Formula  Method  Remark  Thermochemical threshold energy at 0 K [eV]
dissociative electron ionisation of an isolated MoBr2(CO)4 molecule giving neutral MoBr(CO)4, Br⁺ and 2 outgoing electrons  r²SCAN-D4//ωB97X-D3(BJ)  not checked against measurements  14.31
the gas-phase ion-pair formation e⁻ + Ru(C2H4) → Ru⁻ + C2H4⁺ + e⁻  B2GP-PLYP-D3(BJ)//ωB97X-D3(BJ)  not checked against measurements; an atom's spin-orbit lowering may be too small  10.97
gas-phase dissociative electron attachment e⁻ + SiMe3(StBu) → SiMe3 + StBu⁻  B2GP-PLYP-D3(BJ)//ωB97X-D3(BJ)  not checked against measurements  1.84
gas-phase DEA reaction RhI(CO)2 + e⁻ → Rh(CO)2⁻ + I  ωB97M-V//ωB97X-D3(BJ)  not checked against measurements  0.72